First-principles data

tetragonal Fe-Ni-Al-Ga compound Fe<sub>4</sub>Ni<sub>2</sub>AlGa (P-4m2), 1/1 superlattice / DFT (LDA) (remark: doubtful: it includes the strain energy of another functional's geometry) / enthalpy of formation -0.21 eV atom⁻¹
Ti2Ni3 (Cmcm) / DFT (r2SCAN) / cell volume per atom 12.6 Å³/atom
rhombohedral gadolinium iridium rhodium carbide (Gd<sub>2</sub>Ir<sub>3</sub>Rh<sub>3</sub>C<sub>2</sub>) (R-3m), 2/2 superlattice / DFT (PBEsol) / density of states within about 0.4 eV of the Fermi energy 0.421 states/eV per atom / DOS spin polarization near E<sub>F</sub> -3.11 % / maximum atom-resolved spin moment 6.793 Bohr magnetons
hexagonal lanthanum yttrium gold oxide (LaYAu<sub>2</sub>O<sub>4</sub>) (P-6m2), 2/2 superlattice / DFT (r2SCAN) / ρ 7.921 g/cc / mean nearest-neighbour distance 2.100 angstrom / lattice parameter along the a axis 3.720 angstrom / cell length c 23.99 angstrom / average nearest-neighbor distance around Y (CN = 6) 2.333 angstrom / average nearest-neighbor distance around La (CN = 6) 2.396 angstrom
antiperovskite Sc<sub>3</sub>InC (Pm-3m) / mBEEF / density of states within about 0.4 eV of the Fermi energy 0.225 states/eV per atom
tetragonal rhenium aluminum silicide (ReAlSi) (P4/nmm) / DFT (PBEsol) (remark: doubtful) / effective mass of electrons 0.49 mₑ
orthorhombic V-Pt-Rh compound V<sub>10</sub>PtRh (Pmmm), 1/1 superlattice / DFT (PBEsol) / cell volume per atom 13.0 Å³/atom
monoclinic HZO (Pm), 3/3 superlattice / PET-OMat-S+D3(BJ) (machine-learned potential) / cell volume per atom 11.3 Å³/atom
monoclinic Y-Ir-Al-Ga compound Y<sub>2</sub>Ir<sub>2</sub>AlGa<sub>2</sub> (Cm) / MACE-MPA-0 (machine-learned potential) / G<sub>H</sub> 47.80 GPa / isotropic Young's modulus in the Voigt–Reuss–Hill (VRH) scheme 123.6 GPa / highest Gamma-point phonon wavenumber of the calculated cell 298.0 cm^-1 / Voigt-Reuss-Hill Poisson ratio ν<sub>VRH</sub> 0.293 / longitudinal acoustic velocity (polycrystalline average) 4.247 km s⁻¹ / shear sound speed (polycrystalline) 2.299 km s⁻¹
tetragonal W-Ir-Co compound W<sub>2</sub>IrCo (P4/mmm) / DFT (r2SCAN) / theoretical band-gap energy 0.00 eV
cubic Ti-Cr compound TiCr<sub>2</sub> (Fd-3m) / PET-OMat-S (machine-learned potential) / G<sub>H</sub> 61.56 GPa / isotropic Young's modulus in the Voigt–Reuss–Hill (VRH) scheme 166.9 GPa / elastic modulus C<sub>11</sub> 263.9 GPa / elastic modulus C<sub>12</sub> 157.9 GPa / elastic modulus C<sub>44</sub> 68.04 GPa / Voigt-Reuss-Hill Poisson ratio ν<sub>VRH</sub> 0.356
hcp lutetium / r2SCAN+SOC / density of states within about 0.4 eV of the Fermi energy 1.463 states/eV per atom
TiTcPdAl (F-43m) / PBEsol+DMFT / largest screened d-shell local moment in the paramagnetic phase 0.062 Bohr magnetons / maximum instantaneous local moment of a d shell 1.595 Bohr magnetons
hexagonal Fe-Co-Pt-Ni compound Fe<sub>2</sub>Co<sub>2</sub>PtNi (P6mm), 1/1 superlattice / DFT (PBEsol) / enthalpy of formation 0.02 eV atom⁻¹
cubic aluminum yttrium carbide (AlY<sub>3</sub>C) (Pm-3m) / DFT (r2SCAN) / enthalpy of formation -0.58 eV atom⁻¹
Nb6GeSb (P-4m2), 2 + 2 superlattice / DFT (r2SCAN) / density of states within about 0.4 eV of the Fermi energy 0.878 states/eV per atom